crystal & symmetry & case & theory & remark & result \\
\hline
hexagonal hafnium indium nitride (Hf₂InN) & P6₃/mmc, hexagonal & - & MS1 & - & density of states within about 0.2 eV of the Fermi energy 0.344 states/eV per atom \\
monoclinic VMoSi₃Ge & Cm, monoclinic & - & optB88-vdW & - & density of states within about 0.2 eV of the Fermi energy 0.367 states/eV per atom \\
TaZnGe2 & P4/mmm & - & hybrid DFT (HSE06) & - & density of states within about 0.2 eV of the Fermi energy 0.347 states/eV per atom; average electron speed at the Fermi level 8.625 10⁵ m/s \\
rhombohedral Ga₃Al₂AsSb₄ & R3m, rhombohedral & -0.8% strain applied along the [0001] axis & DFT (r2SCAN) & - & density of states within about 0.2 eV of the Fermi energy 0.030 states/eV per atom; elastic strain energy 0.592 meV atom⁻¹; σ_uniaxial (tensile > 0) -0.848 GPa \\
hexagonal intermetallic Ni₂Co₃Pd & P6̄m2, hexagonal & -0.5% biaxial strain parallel to (112̄0) & r2SCAN+rVV10 & - & density of states within about 0.2 eV of the Fermi energy 0.920 states/eV per atom; spin polarization near the Fermi level -69.82 %; largest atomic spin magnetic moment 2.028 Bohr magnetons; elastic strain energy 0.569 meV atom⁻¹; average in-plane stress (σxx + σyy)/2 (tensile > 0) -1.685 GPa \\
PdSnSb & F-43m & - & hybrid DFT (HSE06) & - & density of states within about 0.2 eV of the Fermi energy 0.485 states/eV per atom; average electron speed at the Fermi level 8.861 10⁵ m/s \\
orthorhombic intermetallic Ca₃Ag₂Zn & Cmmm, orthorhombic & - & DFT (PBEsol) & - & density of states within about 0.2 eV of the Fermi energy 0.790 states/eV per atom; Voigt–Reuss–Hill shear modulus 15.99 GPa; Hill-averaged Young's modulus 42.39 GPa; ħω_p (directional average) 5.871 eV; direction-averaged ρλ 9.707 10⁻¹⁶ Ω m²; Voigt-Reuss-Hill Poisson ratio ν_VRH 0.326 \\
hexagonal titanium copper gallium carbide (Ti₄CuGaC₂) & P6̄m2, hexagonal & - & WC & - & density of states within about 0.2 eV of the Fermi energy 0.713 states/eV per atom \\
orthorhombic zirconium niobium ruthenium nitride (Zr₂NbRuN₄) & Pmm2, orthorhombic & - & DFT (PBEsol) & - & density of states within about 0.2 eV of the Fermi energy 0.595 states/eV per atom; Voigt–Reuss–Hill shear modulus 71.47 GPa; Hill-averaged Young's modulus 194.6 GPa; Voigt-Reuss-Hill Poisson ratio ν_VRH 0.361; longitudinal wave speed cL in a polycrystal 6.448 km/s; polycrystalline shear wave velocity 3.005 km/s \\
tetragonal scandium manganese gold carbide (Sc₂MnAuC) & P4/mmm, tetragonal & at 6 GPa & DFT (r2SCAN) & not the ground state & density of states within about 0.2 eV of the Fermi energy 0.430 states/eV per atom; spin polarization near the Fermi level 11.01 %; largest atomic spin magnetic moment 3.136 Bohr magnetons \\
WTi4C5 & P-6m2 & - & DFT (r2SCAN) & - & density of states within about 0.2 eV of the Fermi energy 0.397 states/eV per atom \\
orthorhombic intermetallic InAlBi₂ & Pmmn, orthorhombic & - & DFT (r2SCAN) & - & density of states within about 0.2 eV of the Fermi energy 0.415 states/eV per atom; Voigt–Reuss–Hill shear modulus 21.22 GPa; Hill-averaged Young's modulus 55.77 GPa; Voigt-Reuss-Hill Poisson ratio ν_VRH 0.314; longitudinal wave speed cL in a polycrystal 3.062 km/s; polycrystalline shear wave velocity 1.595 km/s \\